First-principles data

[transition-state theory on HSE06-D3(BJ)//r2SCAN+rVV10] amorphous SiO2 with 4.1 OH per nm², tricarbonyl(trimethylenemethane)ruthenium adsorbed on a full inhibitor layer of 1,2,4-triazole (bound by triazole + OH* → C2H2N3* + H2O; 3.4 per nm²), less one molecule per cell,, 1.45 nm² cell, gas at 10 Pa (remark: not checked against measurements; one patch of a glass that a learned potential made; the slab has a lower form; with estimated vibrations): log10 of the equilibrium fractional coverage of the molecular (non-dissociated) precursor state at 250 °C, ignoring its reactions = -7.8